Computed values

optB86b-vdW predicts that a 3-monolayer-thick WSe2 film stacked AbA/BcB/CbC from bottom to top (sites lettered from the bottom, anions in capitals) (remark: not checked against measurements; sensitive to the choice of valence shells) has an interlayer binding energy E_b per interface of 25.05 meV Å⁻².
DFT (LDA) predicts that a bilayer of PtSSe (Se-Pt-S from the bottom) on PtSSe (S-Pt-Se from the bottom) sliding from AbC AcB to AbC BaC stacking (sites lettered from the bottom, anions in capitals) (remark: not checked against measurements; the LDA lacks long-range dispersion) has an interlayer binding energy of 14.64 meV Å⁻².
DFT (LDA) predicts that a parallel bilayer of CdI2-type CaBr2 sliding from AbC AbC to AbC BcA stacking (sites lettered from the bottom, anions in capitals) (remark: not checked against measurements; the LDA lacks long-range dispersion) has an interlayer binding energy (in AbC BcA stacking) of 6.88 meV/Å².
optB86b-vdW predicts that monolayer H-MoTe2 on a polar monolayer of α-In2Se3-type Ga2S3 (1×1 on 1×1 cells, the polar layer strained to fit, the polar layer's dipole away from H-MoTe2, which lies on its sixfold side) (remark: not checked against measurements; sensitive to the choice of valence shells) has an interlayer binding energy of 23.96 meV Å⁻² and a van der Waals gap (distance between facing atomic planes) of 3.210 angstrom.
rev-vdW-DF2 gives a bilayer of GaSe-type Ga2SSe (S-Ga-Ga-Se from the bottom) on GaSe-type Ga2SSe (Se-Ga-Ga-S from the bottom) sliding from AbbA BccB to AbbA CaaC stacking (sites lettered from the bottom, anions in capitals) (remark: not checked against measurements; sensitive to the choice of valence shells) an interlayer binding energy of 15.51 meV Å⁻², a sliding energy barrier of 15.42 meV per unit cell, an areal sliding energy barrier of 1.306 meV Å⁻² and an ideal interlayer shear strength of 309 MPa.
optB86b-vdW predicts that a parallel bilayer of H-WTe2 on ZrS2 sliding from AbC AbA to AbC BcB stacking (sites lettered from the bottom, anions in capitals, strained to a common lattice) (remark: not checked against measurements; rough, as the gap is nearly or fully closed; sensitive to the choice of valence shells) has an interlayer binding energy (in AbC AbA stacking) of 25.42 meV/Å², a sliding barrier (out of AbC AbA stacking) of 26.88 meV per unit cell, a sliding barrier per area (out of AbC AbA stacking) of 2.415 meV/Å², a sliding barrier (out of AbC BcB stacking) of 9.45 meV per unit cell and a peak interlayer shear stress (out of AbC AbA stacking) of 530 MPa.
DFT (LDA) gives a bilayer of SnSSe (S-Sn-Se from the bottom) sliding from AbC AcB to AbC BaC stacking (sites lettered from the bottom, anions in capitals) (remark: not checked against measurements; the LDA lacks long-range dispersion) an E_bind in the AbC BaC configuration of 12.86 meV Å⁻².
rev-vdW-DF2 gives monolayer GaSe-type AlS on a polar monolayer of α-In2Se3-type Ga2S3 (1×1 on 1×1 cells, the polar layer strained to fit, the polar layer's dipole away from GaSe-type AlS, which lies on its sixfold side) (remark: not checked against measurements; this method probably binds layers somewhat too strongly) an interlayer binding energy of 17.17 meV Å⁻².
optB86b-vdW predicts that an antiparallel-stacked HfS2 bilayer (interlayer sliding, AbC AcB → AbC BaC) (at +4% biaxial strain, sites lettered from the bottom, anions in capitals) (remark: not checked against measurements; this method probably binds layers somewhat too strongly) has an interlayer binding energy of 19.28 meV Å⁻², a sliding energy barrier of 13.05 meV per unit cell and an areal sliding energy barrier of 1.067 meV Å⁻².
rev-vdW-DF2 predicts that a monolayer of HfSe2 atop a polar In2Te3 monolayer isostructural with α-In2Se3 (2×2 on √3×√3 cells, rotated by 30°, the polar layer strained to fit, the polar layer's dipole towards HfSe2, which lies on its fourfold side) (remark: not checked against measurements; rough, as the gap is nearly or fully closed; sensitive to the choice of valence shells) has an interlayer binding energy of 14.63 meV Å⁻² and a van der Waals gap (distance between facing atomic planes) of 3.410 angstrom.
DFT (LDA) predicts that a ZrSe2-supported ZrSSe layer (Se-Zr-S bottom to top) under the AbC AbC → AbC BcA sliding transition (sites lettered from the bottom, anions in capitals, strained to a common lattice) (remark: not checked against measurements; rough, as the gap is nearly or fully closed; the LDA lacks long-range dispersion) has an interlayer binding energy for AbC AbC stacking of 15.37 meV Å⁻².
DFT (LDA) gives WS2, 6 layers, stacking sequence AbA/BcB/CaC/AbA/CaC/BcB (sites lettered from the bottom, anions in capitals) (remark: not checked against measurements; the LDA lacks long-range dispersion) an interlayer binding energy E_b per interface of 12.10 meV Å⁻².